Simulation summary

formula & space group & system & method & remark & result & experiment \\
\hline
Cs$_{2}$HfLi$_{2}$Se$_{4}$ & C222, #21 & neutral Hf self-interstitial (Hf$_{i}$), calculated in a cell of 36 atoms & HSE06+SOC & - & calculated widest gap near the Fermi level 2.317 eV; calculated gap between filled and empty levels 0.736 eV & - \\
Ag$_{2}$BaF$_{8}$Ti & P2/m, #10 & - & r2SCAN & - & calculated widest gap near the Fermi level 2.182 eV; calculated gap between filled and empty levels 2.182 eV & - \\
AgAsK$_{2}$ & Cmcm, #63 & Ag-site Mn (Mn$_{Ag}$), dopant: Mn, 25% & HSE06 & doubtful & calculated widest gap near the Fermi level 0.696 eV & - \\
Ga$_{7}$InSe$_{6}$Te$_{2}$ & P1, #1 & - & HSE06+D3(BJ) & - & calculated widest gap near the Fermi level 1.016 eV; calculated gap between filled and empty levels 1.016 eV & - \\
Ge$_{2}$K$_{2}$O$_{6}$Zn & C222$_{1}$, #20 & - & r2SCANh & - & calculated widest gap near the Fermi level 4.465 eV; calculated gap between filled and empty levels 4.465 eV & - \\
Mg2ZnSSe2 & Cmc21 & - & B1WC & - & calculated widest gap near the Fermi level 3.441 eV; calculated gap between filled and empty levels 3.441 eV & - \\
AlGaSb$_{2}$ & P$\bar{4}$m2, #115 & - & PBEsol+D3 & - & calculated widest gap near the Fermi level 0.604 eV; calculated gap between filled and empty levels 0.604 eV & - \\
InSe$_{3}$Y & P3m1, #156 & Se-site Te (Te$_{Se}$) (next to 1 In), 1/27 substitution & HSE06+D3(BJ) & - & calculated widest gap near the Fermi level 1.429 eV; calculated gap between filled and empty levels 1.429 eV & - \\
S$_{5}$Se$_{3}$Sn$_{3}$Zr & P3m1, #156 & - & MGGAC & - & calculated widest gap near the Fermi level 1.550 eV; calculated gap between filled and empty levels 1.550 eV & - \\
Bi$_{2}$GeTe$_{4}$ & R$\bar{3}$m, #166 & Bi-site Hg (Hg$_{Bi}$), dopant: Hg, 7.14% & r2SCAN-L & - & calculated widest gap near the Fermi level 0.967 eV; calculated gap between filled and empty levels 0.000 eV & undoped Bi2GeTe4 (R-3m): band gap = 0.18 eV \\
CsRbSeTe & P3m1, #156 & Te-site As (As$_{Te}$), 1/9 substitution & HSE06 & doubtful: the k-points may have missed a band edge, or a crossing of bands & calculated widest gap near the Fermi level 1.075 eV; calculated gap between filled and empty levels 1.075 eV & - \\
InN$_{2}$Sc & Pmc2$_{1}$, #26 & neutral missing Sc atom (V$_{Sc}$), calculated in a cell of 32 atoms & r2SCAN & - & calculated widest gap near the Fermi level 0.706 eV; calculated gap between filled and empty levels 0.473 eV & - \\